Calculated properties

crystal & symmetry & case & functional & calculated lowest direct band-gap energy E$_{dir}$ [eV] \\
\hline
Ra$_{2}$TeH$_{2}$ & I4/mmm, tetragonal & (101) facet, 4.2 Å thin film & DFT-PBEsol & 1.932 \\